First-principles data

Compound, Case, Theory, Remark, log10 of the ZPE-corrected reverse rate constant in s⁻¹ at 125 °C, log10 of the ZPE-corrected reverse rate constant in s⁻¹ at 400 °C
•Si≡O3 defect near the SiO2/Si(110) interface, "4.3 Å into the amorphous SiO2 from interface 2, total charge 0, reaction: Si-H + HF → Si-F + H2", HSE06 + transition-state theory with a kT/h prefactor, one path at one site in one model; not checked against measurements, -20.5, -6.6
SiO2 on fully strained Si0.75Ge0.25(110) (a∥ = a_Si), "Si dangling bond (backed by three Si, a centre of the Pb family) near the interface, 0.7 Å into the Si0.75Ge0.25 from interface 2, total charge 0, reaction: Si-H + H2O → Si-OH + H2", HSE06 + transition-state theory with a kT/h prefactor, one path at one site in one model; the bonds that change differ from those named; the products have a lower arrangement; not checked against measurements, 0.4, 5.7